Computed values

RuCo3Al4(110) surface (space group P4/mmm), 10.1 Å thick; SevenNet-0 (machine-learned potential); γ_surf: 2.2 J m⁻²
beta-Zn2V2O7(110) surface, 5.0 Å thick; PET-MAD-S 1.6 (machine-learned potential); γ_surf: 0.5 J m⁻²
Ca2NH(11-20) surface (space group P-3m1), 7.0 Å thick; MACE-MPA-0 (machine-learned potential); γ_surf: 0.9 J m⁻²
Sc5InN6 (space group P-3m1); GGA-PBE; calculated largest energy gap near the Fermi level: 0.329 eV; calculated E_LUMO − E_HOMO: 0.329 eV